formula  symmetry  functional  result
Li2LaInO4  I-42m  DFT (r2SCAN)  average Bader volume of Li 3.1 Å^3; average Bader volume of La 18.7 Å^3; average Bader volume of In 13.4 Å^3; average Bader volume of O 15.5 Å^3
orthorhombic Y2Pt3Zn5  Cmc2_1  DFT (r2SCAN)  average Bader volume of Y 14.8 Å^3; average Bader volume of Pt 25.0 Å^3; average Bader volume of Zn 14.7 Å^3
struvite-type RbMgAsO4·6H2O  -  r2SCAN+rVV10  average Bader volume of Rb 29.1 Å^3; average Bader volume of Mg 4.7 Å^3; average Bader volume of H 1.6 Å^3; average Bader volume of As 8.0 Å^3; average Bader volume of O 17.9 Å^3
orthorhombic Sr3FeN3  Cmcm  DFT (r2SCAN)  average Bader volume of Sr 18.4 Å^3; average Bader volume of Fe 15.7 Å^3; average Bader volume of N 18.3 Å^3
monoclinic Ba2GdPaO6  C2/m  DFT (r2SCAN)  average Bader volume of Ba 24.2 Å^3; average Bader volume of Gd 14.4 Å^3; average Bader volume of Pa 15.4 Å^3; average Bader volume of O 15.3 Å^3
hexagonal Sc3RhIn3Ge2  P-62m  DFT (r2SCAN)  average Bader volume of Sc 12.5 Å^3; average Bader volume of Rh 22.7 Å^3; average Bader volume of In 21.1 Å^3; average Bader volume of Ge 27.2 Å^3
LaY2Pd2  P4/mbm  DFT (r2SCAN)  average Bader volume of La 28.8 Å^3; average Bader volume of Y 17.9 Å^3; average Bader volume of Pd 30.2 Å^3
triclinic SrSbS2F  P-1  r2SCAN+rVV10  average Bader volume of Sr 17.0 Å^3; average Bader volume of Sb 24.1 Å^3; average Bader volume of S 28.9 Å^3; average Bader volume of F 13.5 Å^3
Y2NbNi9  P4/mmm  DFT (r2SCAN)  average Bader volume of Y 12.7 Å^3; average Bader volume of Nb 12.4 Å^3; average Bader volume of Ni 13.5 Å^3
orthorhombic FeRu6Ga5  Cmmm  DFT (r2SCAN)  average Bader volume of Fe 10.1 Å^3; average Bader volume of Ru 16.1 Å^3; average Bader volume of Ga 10.8 Å^3
KNaPt(CN)4·3H2O  Cc  r2SCAN+rVV10  average Bader volume of K 20.8 Å^3; average Bader volume of Na 8.7 Å^3; average Bader volume of Pt 17.9 Å^3; average Bader volume of C 10.5 Å^3; average Bader volume of O 20.0 Å^3; average Bader volume of N 21.3 Å^3
rhombohedral SrCaSe2  R-3m  r2SCAN+rVV10  average Bader volume of Sr 19.1 Å^3; average Bader volume of Ca 14.1 Å^3; average Bader volume of Se 39.5 Å^3
monoclinic Co3NiP4  Pm  DFT (r2SCAN)  average Bader volume of Co 9.4 Å^3; average Bader volume of Ni 9.6 Å^3; average Bader volume of P 13.5 Å^3
CaCoSi3  Cmmm  DFT (r2SCAN)  average Bader volume of Ca 12.5 Å^3; average Bader volume of Co 15.8 Å^3; average Bader volume of Si 18.3 Å^3
Hf4Te5S  C2/m  r2SCAN+rVV10  average Bader volume of Hf 14.7 Å^3; average Bader volume of Te 35.1 Å^3; average Bader volume of S 21.6 Å^3
ZrMnAu4  P4/mmm  DFT (r2SCAN)  average Bader volume of Zr 13.2 Å^3; average Bader volume of Mn 11.3 Å^3; average Bader volume of Au 20.7 Å^3